wurtzite-type GaN with magnesium substituted on 4.17% and germanium on 4.17% of the cation sites, stress-free, one Ga₄₄Mg₂Ge₂N₄₈ SQS, homogeneous ferroelectric reversal along the path through the layered-hexagonal nonpolar reference / PBEsol (remark: not checked against measurements) / ferroelectric switching barrier 446.3 meV per formula unit / end-point energy difference of the switching path (final minus initial) at fixed dopant arrangement 0.5 meV per formula unit / ½ΔP on switching, c-axis component 133.3 μC/cm²
wurtzite-type GaN with calcium substituted on 8.33% and hafnium on 8.33% of the cation sites, (0001) film, +2% biaxial strain, Ga₄₀Ca₄Hf₄N₄₈ SQS cell, homogeneous polarization switching via the h-BN-like structure / r2SCAN+rVV10 (remark: not checked against measurements) / ferroelectric switching barrier 345.9 meV per formula unit / end-point energy difference of the switching path (final minus initial) at fixed dopant arrangement 11.3 meV per formula unit / ½ΔP on switching, c-axis component 115.0 μC/cm²
Hf₀.₅Zr₀.₅O₂:Ba (Pca2₁, 3.12% cation-site substitution, 1.56% of O sites vacant for charge balance), ε = +2% (biaxial), (111) film, Zr₁₆Hf₁₅BaO₆₃ SQS supercell, uniform P reversal, spacer and polar layers trading places / PBEsol (remark: not checked against measurements; another path to the same state is lower) / ferroelectric switching barrier 67.9 meV per formula unit
wurtzite-type Al₀.₇₅Sc₀.₂₅N containing Hf at 6.25% of cation sites and charge-balancing cation vacancies at 2.08% of cation sites, (0001) film, -2% biaxial strain, Al₃₂Sc₁₂Hf₃N₄₈ SQS cell, homogeneous polarization switching via the h-BN-like structure / r2SCAN (remark: not checked against measurements) / ferroelectric switching barrier 327.1 meV per formula unit / end-point energy difference of the switching path (final minus initial) at fixed dopant arrangement 9.0 meV per formula unit / ½ΔP on switching, c-axis component 115.6 μC/cm²
polar orthorhombic (Pca21) Hf0.5Zr0.5O2 with uncompensated vacancies on 1.56% of the O sites, (001) film at +2% biaxial strain, one quasi-random Hf16Zr16O63 cell, uniform polarization reversal with oxygen crossing the cation planes, through Pbcm / r2SCAN+rVV10 (remark: not checked against measurements) / ferroelectric switching barrier 137.9 meV per formula unit / end-point energy difference of the switching path (final minus initial) at fixed dopant arrangement -0.3 meV per formula unit / ½ΔP on switching, c-axis component 68.9 μC/cm²
wurtzite-type GaN with magnesium substituted on 12.5% and germanium on 12.5% of the cation sites, stress-free, one Ga₃₆Mg₆Ge₆N₄₈ SQS, homogeneous ferroelectric reversal along the path through the layered-hexagonal nonpolar reference / PBEsol (remark: not checked against measurements) / ferroelectric switching barrier 391.0 meV per formula unit / end-point energy difference of the switching path (final minus initial) at fixed dopant arrangement -0.1 meV per formula unit / ½ΔP on switching, c-axis component 132.1 μC/cm²
HfO₂:La (Pca2₁, 6.25% cation-site substitution, 1.56% of O sites vacant for charge balance), (001)-oriented film at 0% biaxial strain, single Hf₃₀La₂O₆₃ special quasirandom structure, lowest unconstrained polarization-switching path found for 32 formula units / LDA (remark: not checked against measurements) / ferroelectric switching barrier 38.7 meV per formula unit
ZrO₂:Zn (Pca2₁, 3.12% cation-site substitution, 1.56% of O sites vacant for charge balance), (001)-oriented film at -2% epitaxial strain, biaxial, one Zr₃₁ZnO₆₃ special quasirandom structure, uniform switching through the t-phase / r2SCAN (remark: not checked against measurements) / ferroelectric switching barrier 33.2 meV per formula unit / end-point energy difference of the switching path (final minus initial) at fixed dopant arrangement 10.1 meV per formula unit / ½ΔP on switching, c-axis component 54.3 μC/cm²
HfO₂:Nd (Pca2₁, 6.25% cation-site substitution, 1.56% of O sites vacant for charge balance), (001)-oriented film at -2% epitaxial strain, biaxial, one Hf₃₀Nd₂O₆₃ special quasirandom structure, uniform switching through the t-phase / PBEsol (remark: not checked against measurements; the tetragonal structure is distorted) / ferroelectric switching barrier 65.8 meV per formula unit / end-point energy difference of the switching path (final minus initial) at fixed dopant arrangement 35.8 meV per formula unit / ½ΔP on switching, c-axis component 53.8 μC/cm²
wurtzite-type AlN with zinc substituted on 16.7% and hafnium on 16.7% of the cation sites, (0001)-oriented film at -1% biaxial strain, single Al₃₂Zn₈Hf₈N₄₈ special quasirandom structure, lowest unconstrained polarization-switching path found for 48 formula units / r2SCAN+rVV10 (remark: not checked against measurements) / ferroelectric switching barrier 79.1 meV per formula unit
polar orthorhombic (Pca21) ZrO2 with Mg on 3.12% of the cation sites and Mo on 3.12% of the cation sites, stress-free, one quasi-random Zr30MgMoO64 cell, uniform polarization reversal through the tetragonal structure / LDA (remark: not checked against measurements) / ferroelectric switching barrier 29.4 meV per formula unit / end-point energy difference of the switching path (final minus initial) at fixed dopant arrangement -0.8 meV per formula unit / ½ΔP on switching, c-axis component 56.0 μC/cm²
Hf₀.₅Zr₀.₅O₂:Er (Pca2₁, 6.25% cation-site substitution, 1.56% of O sites vacant for charge balance), +2% biaxially strained (111) film, disorder represented by a single Hf₁₅Zr₁₅Er₂O₆₃ SQS, concerted polarization flip via Pbcm as the oxygens pass between cations from one side of their plane to the other / PBEsol (remark: not checked against measurements) / ferroelectric switching barrier 160.8 meV per formula unit / end-point energy difference of the switching path (final minus initial) at fixed dopant arrangement -3.4 meV per formula unit / ½ΔP on switching, c-axis component 69.6 μC/cm²
polar orthorhombic Hf₀.₅Zr₀.₅O₂ with Ce substituting for 6.25% of the cations, (001)-oriented film at +3% epitaxial strain, biaxial, one Hf₁₅Zr₁₅Ce₂O₆₄ special quasirandom structure, uniform switching through the t-phase / r2SCAN+rVV10 (remark: not checked against measurements; the path passes a structure below both polar states; the tetragonal structure is no minimum here, so the path may pass by others) / ferroelectric switching barrier 36.0 meV per formula unit
polar o-Hf₀.₅Zr₀.₅O₂ co-doped on the cation sublattice with Ca (6.25%) and Ta (12.5%), fully relaxed at zero stress, one Hf₁₃Zr₁₃Ta₄Ca₂O₆₄ special quasirandom structure, uniform switching path that exchanges the polar and spacer layers / HSE06 on r2SCAN+rVV10 geometries (remark: not checked against measurements) / ferroelectric switching barrier 44.6 meV per formula unit
ZrO₂:Pr (Pca2₁, 6.25% cation-site substitution, 1.56% of O sites vacant for charge balance), unstressed, one Zr₃₀Pr₂O₆₃ SQS, uniform polarization inversion, polar → tetragonal → reversed polar / HSE06 on r2SCAN+rVV10 geometries (remark: not checked against measurements) / ferroelectric switching barrier 40.5 meV per formula unit
wurtzite-type GaN with calcium substituted on 16.7% and silicon on 16.7% of the cation sites, (0001)-oriented film at 0% biaxial strain, single Ga₃₂Ca₈Si₈N₄₈ special quasirandom structure, lowest unconstrained polarization-switching path found for 48 formula units / HSE06 on r2SCAN+rVV10 geometries (remark: not checked against measurements) / ferroelectric switching barrier 84.8 meV per formula unit